Calculated properties

| Formula | Space group | System | Functional | Remark | Result | measured |
|---|---|---|---|---|---|---|
| ZrVI<sub>6</sub> | #162 | selenium incorporated on the iodine sublattice, site fraction 1/18 | HSE06+D3(BJ) | not the ground state | calculated widest gap near the Fermi level 1.589 eV; calculated gap between filled and empty levels 1.589 eV; net spin moment of the cell 8 μB; largest spin moment on one atom 2.588 μB | - |
| BeS | #164 | - | sX-LDA | - | calculated band gap 4.2 eV | BeS (F-43m): band gap 5.5 eV |